Calculated properties

a Si vacancy with added H near the interface of SiO2 on 4H-SiC(11-20) (2.3 Å into the 4H-SiC from interface 1) was studied in HSE06 hybrid DFT (remark: one site in one model; this method missed its lab check), where its isotropic C-13 hyperfine coupling of the atom with the most spin at charge state -1 equals 60.2 MHz.
Within HSE06 ΔSCF on r2SCAN+rVV10 geometries, a C atom (in C2H6N; bonded to 3 H and N; C-N 1.48 Å; one of 2 alike) of the adsorbed product of the step Hf(NMe2)3* → Hf(NMe2)2* + NMe2* (earlier: Hf(NMe2)4 dissociates at its bond to NMe2) on bare a-InGaZnO4 (coverage 0.86 per nm²) (remark: its lab check passed, but had no case like this; one small patch, and a learned potential made the glass; the product may have lower forms) is found to have a C 1s core-level binding energy (CLBE, from the surface's pre-adsorption vacuum level, aligned to one measured peak) of 291.65 eV.
Within HSE06 on r2SCAN geometries, a Ga atom (bonded to 4 O; 3.33 Å from the defect) at interstitial H (charge -1; as a hydroxyl; nearest metals Zn at 2.3 Å, Zn at 2.4 Å, Zn at 2.5 Å, Ga at 2.5 Å and Zn at 2.7 Å) in a-Ga-Zn-O (cation ratio Ga:Zn = 1:5) (remark: such values missed their lab check; a learned potential made the glass; metals trap two of the electrons, and in HSE06 such forms are almost never as stable as charge +1; includes a lasting rearrangement of the glass) is found to have a NQCC C_Q for Ga-71 of -17.2 MHz.
Within DFT-LDA, wurtzite-structure AlN containing 16.7 at.% magnesium and 16.7 at.% hafnium relative to total cations ((0001) film at +2% biaxial strain, one quasi-random Al32Mg8Hf8N48 cell, lowest unconstrained path found for polarization reversal in 48 formula units) (remark: not checked against measurements) is found to have a switching barrier Eb of 50.8 meV per formula unit.
aqueous-phase Si–N bond breaking by H3PO4 in silicon nitride modeled by the SiF3-NHSiH3 cluster (1 further explicit water, etchant at 1 mol/L, an alternative to the lowest path found, associative path) was studied in DLPNO-CCSD(T)/CBS//B3LYP-D4 plus ωB97M-V/SMD solvation (remark: this method missed its lab check; ωB97M-V's Si-N barriers are far below those from measured etch rates), where its Gibbs free energy barrier at 25 °C (largest rise from the reactants or any preceding minimum) equals 43.8 kJ mol⁻¹.
Within r2SCAN meta-GGA, an In atom (bonded to 6 O; 2.58 Å from the defect) at an O vacancy (charge +2; the missing O was bonded to 3 In and 1 Ga; nearest metals Ga at 1.8 Å, In at 2.1 Å, In at 2.1 Å, In at 2.6 Å and Ga at 3.8 Å) in a-In-Ga-O (cation ratio In:Ga = 2:1) (remark: not checked against measurements; a learned potential made the glass; includes a lasting rearrangement of the glass; without the cell's charged background, about 0.2 eV higher per unit of positive charge; with the core hole its sign may differ) is found to have an initial-state In 1s core-level shift (CLS) from the mean In binding energy in the defect-free film of -0.42 eV and an In 1s binding energy shift in the initial-state approximation, relative to the same atom without the defect of -0.34 eV.
SiH2OCH3(ads) → CH3O(ads) + SiH2(ads) on HfSi(210) (Si termination, cell axes b < c < a) was studied in harmonic transition-state theory on rev-vdW-DF2 (remark: this method missed its lab check on barriers), where its decadic logarithm of the forward rate coefficient in s⁻¹ at 200 °C equals 8.6, its decadic logarithm of the forward rate coefficient in s⁻¹ at 300 °C equals 9.5, its decadic logarithm of the forward rate coefficient in s⁻¹ at 400 °C equals 10.1 and its log10 of the reverse rate constant in s⁻¹ at 300 °C, per site at unit coverages equals 7.1.
Ni(CO)/Si-covered δ-Ni2Si(100) (b < a < c, Ni-terminated, 15.3 Si/nm²) (1.05 nm² cell) was studied in rev-vdW-DF2, where its adsorbate net charge from Bader charge analysis equals -0.46 e, its adsorption-induced work function change equals 0.12 eV and its maximum harmonic vibrational wavenumber of the adsorbate equals 2012 cm^-1.
Within HSE06 hybrid DFT, a B-on-Si substitution next to a Mg-on-Si substitution (B_Si–Mg_Si) in 4H-CSi (4H polytype, charge -2, spin 1/2, on the quasi-cubic site of Si and the quasi-cubic site of Si, about C1 symmetry, nucleus: C with 4 Si at 1.87 to 1.90 Å, 2.88 Å from the atom with the most spin) is found to have an A_iso(¹³C) of 13.6 MHz, an anisotropic ¹³C HFC A_aniso (A∥ = A_iso + 2A_aniso) of 6.25 MHz, an integrated spin magnetization in the atom's Voronoi volume of 0.054 electrons, a s-orbital spin population in the atom's PAW sphere of 0.003 electrons and a PAW-sphere p spin population of the atom of 0.033 electrons.
Within BEEF-vdW on rev-vdW-DF2 geometries, an ordered monolayer of the thiol C12H26S (R-SH → RS* + H*, R = dodecyl, H* on a surface anion) on bare hexagonal La2O3(0001) (remark: this kind of calculation missed its lab check; at one density or more, includes a rearrangement of the surface) is found to have a grafting density giving the lowest per-molecule energy (of 2.99, 3.74 and 4.99) of 3.74 molecules/nm².
An O atom (neighbours Zn at 1.87 Å (which has 4 O), Zn at 1.88 Å (4 O), Zn at 1.93 Å (4 O); 2.94 Å from the defect) at an O vacancy (charge 0; the missing O was bonded to 2 In and 1 Zn; nearest metals In at 2.0 Å, In at 2.1 Å, Zn at 2.6 Å, Zn at 2.8 Å and Zn at 3.4 Å) in a-In-Zn-O (cation ratio In:Zn = 1:3) (1 eV broadening, energy scale calibrated to ZnO's measured peak) was studied in LAK with a full core hole on r2SCAN geometries (remark: not checked against measurements; a learned potential made the glass; it may ionize in a larger cell), where its maximum cross-section σ_max of the 1st of 3 O K-edge absorption peaks equals 1.00 Mb, its O K-edge XAS intensity at the top of peak 2 of 3 (as a cross section) equals 0.55 Mb and its O K-edge XAS peak height (absolute cross section, 3rd of 3 peaks) equals 0.50 Mb.
Within r2SCAN on PBEsol geometries, carbon atoms inserted at random interstitial positions in CoSi2 (space group Fm-3m) (2.9 per 100 lattice sites, begun on the site that a learned potential chose) (remark: the interstitials may not be on their most stable site; not fully relaxed) is found to have a change in energy per interstitial if begun instead near sites of Co, with those atoms pushed between the sites of -0.19 eV and an energy change per interstitial when started instead from the DFT-search site of -0.13 eV.